r²SCAN on HSE06 geometries run on m-hafnium dioxide, niobium substitutional on hafnium, charge 0, spin 1/2, about C1 symmetry, nucleus: Hf with 7 O at 2.04 to 2.24 Å, 3.41 Å from the atom with the most spin finished: net spin on the atom (in its Voronoi cell) = 0.008 electrons
r²SCAN on HSE06 geometries run on monoclinic zirconium oxide, defect pair of a niobium substitutional on zirconium and a chlorine substitutional on oxygen, charge +1, spin 1/2, on the O site with 3 Zr at a mean 2.09 Å, about C1 symmetry, nucleus: Zr with 7 O at 2.04 to 2.26 Å, 3.35 Å from the atom with the most spin finished: net spin on the atom (in its Voronoi cell) = 0.010 electrons
r²SCAN on HSE06 geometries run on 4H-SiC in P63mc, Cd on Si's site, 4H polytype, charge +1, spin 3/2, on the hexagonal site of Si, about C3v symmetry, nucleus: Si with 4 C at 1.86 to 1.88 Å, 1.86 Å from the atom with the most spin, mean of 3 alike, the lower in isotropic coupling's size of 2 such finished: net spin on the atom (in its Voronoi cell) = 0.004 electrons
hybrid DFT (HSE06) run on zinc-blende gallium(III) phosphide, defect pair of a gallium-site vacancy and an oxygen substitutional on phosphorus, charge 0, spin 1, about C3v symmetry, nucleus: P with 3 Ga at 2.34 to 2.36 Å, with the most spin, mean of 3 alike finished: net spin on the atom (in its Voronoi cell) = 0.464 electrons, net s spin on the atom (in its PAW sphere) = 0.028 electrons, net p spin on the atom (in its PAW sphere) = 0.247 electrons
DD-PBE0 on HSE06 geometries run on hexagonal La2O3 in P-3m1, Cu on La's site, charge +1, spin 1/2, about C1 symmetry, nucleus: La with 7 O at 2.29 to 2.70 Å, 2.68 Å from the atom with the most spin (remark: a lower, rearranged state exists) finished: net spin on the atom (in its Voronoi cell) = 0.012 electrons
hybrid DFT (HSE06) run on ordered Hf0.5Zr0.5O2 in Pc, #7, defect pair of a strontium substitutional on hafnium and a nitrogen substitutional on oxygen, polar orthorhombic phase, Hf and Zr in alternate (001) planes, charge 0, spin 1/2, on the O site with 2 Hf and 1 Zr at a mean 2.11 Å, about C1 symmetry, nucleus: Hf with 7 O at 1.99 to 2.64 Å and 1 N at 2.17 Å, 2.17 Å from the atom with the most spin finished: net spin on the atom (in its Voronoi cell) = -0.003 electrons, net d spin on the atom (in its PAW sphere) = -0.005 electrons
hybrid DFT (HSE06) run on diamond-cubic Ge in Fd-3m, Cu on Ge's site, at the measured lattice, charge -2, spin 1/2, about Cs symmetry, nucleus: Ge with 4 Ge at 2.44 to 2.46 Å, 6.0 Å from the atom with the most spin (remark: probably depends on the cell's size; sensitive to the k-mesh) finished: net spin on the atom (in its Voronoi cell) = 0.016 electrons, net s spin on the atom (in its PAW sphere) = 0.002 electrons, net p spin on the atom (in its PAW sphere) = 0.010 electrons
hybrid DFT (HSE06) run on diamond cubic silicon in Fd-3m, #227, defect pair of a substitutional tellurium dopant and a substitutional indium dopant, charge 0, spin 1/2, about C3v symmetry, nucleus: Si with 3 Si at 2.33 to 2.34 Å and 1 Te at 2.61 Å, with the most spin, mean of 3 alike (remark: the cell is far too small for this state) finished: net spin on the atom (in its Voronoi cell) = 0.083 electrons, net s spin on the atom (in its PAW sphere) = 0.002 electrons, net p spin on the atom (in its PAW sphere) = 0.026 electrons, net d spin on the atom (in its PAW sphere) = 0.001 electrons
r²SCAN on HSE06 geometries run on zircon-type hafnium orthosilicate, defect pair of an yttrium substitutional on hafnium and silicon on the hafnium site, charge 0, spin 1/2, about Cs symmetry, nucleus: O with 1 Si at 1.61 Å and 2 Hf at 2.12 to 2.27 Å, 2.7 Å from the atom with the most spin, mean of 2 alike (remark: a lower, rearranged state exists) finished: net spin on the atom (in its Voronoi cell) = 0.036 electrons
r²SCAN on HSE06 geometries run on zinc-blende gallium(III) arsenide, defect pair of a gallium-site vacancy and a sulfur substitutional on arsenic, charge -1, spin 1/2, about Cs symmetry, nucleus: Ga with 4 As at 2.44 to 2.47 Å, 2.44 Å from the atom with the most spin, mean of 2 alike finished: net spin on the atom (in its Voronoi cell) = 0.006 electrons